DFT results

Task: estimate the MACE-MPA-0 (machine-learned potential) result for Sc3Al3P2O6 in C2/m.
Answer: Debye temperature derived from elastic moduli 452.3 K

Q: What does GGA-PBEsol give for Ti3Ta2NbW3Al3 in Imm2, #44?
A: The Debye temperature derived from elastic moduli is 316.7 K.

Task: estimate the HISS result for Ta3Pt4Cu in Pmmm, #47.
Answer: Debye temperature derived from elastic moduli 317.4 K

Q: What does MACE-MPA-0 (machine-learned potential) give for InAl2As2Sb in Pm, #6?
A: The Debye temperature derived from elastic moduli is 258.2 K.

Q: What does r²SCAN give for 4H-silicon carbide?
A: The Debye temperature derived from elastic moduli is 1194 K.
In experiments on it, the Debye temperature is 1300 K (4H, 300 K).

Task: estimate the GGA-PBEsol result for SrCa2Cu in P4mm, #99.
Answer: Debye temperature derived from elastic moduli 214.4 K

Task: estimate the r²SCAN result for TaCu2Al in P4/mmm, #123.
Answer: Debye temperature derived from elastic moduli 378.7 K

Task: estimate the GGA-PBEsol result for ZrCdZn2 in F-43m, #216.
Answer: Debye temperature derived from elastic moduli 203.7 K

Task: estimate the r²SCAN result for Pt3Pd3Ag3CdIn2 in Cmm2.
Answer: Debye temperature derived from elastic moduli 247.8 K

Task: estimate the r²SCAN result for BaCaSi in Pnma.
Answer: Debye temperature derived from elastic moduli 250.4 K

Task: estimate the GGA-PBEsol result for CdZn3SeTe3 in Amm2, #38.
Answer: Debye temperature derived from elastic moduli 208.3 K

Q: What does GGA-PBEsol give for Sr2TiPbO6 in C2/m, #12?
A: The Debye temperature derived from elastic moduli is 431.8 K.

Q: What does HSE give for VRuNi in P-6m2, #187?
A: The Debye temperature derived from elastic moduli is 446.3 K.

Task: estimate the optPBE-vdW result for Ag2SnSTe2 in Cmc21, #36.
Answer: Debye temperature derived from elastic moduli 144.7 K

Task: estimate the GGA-PBEsol result for Cs4AuLiAs2 in C2/m.
Answer: Debye temperature derived from elastic moduli 112.1 K

Task: estimate the GGA-PBEsol result for MgCd2F6 in P-31m, #162.
Answer: Debye temperature derived from elastic moduli 348.9 K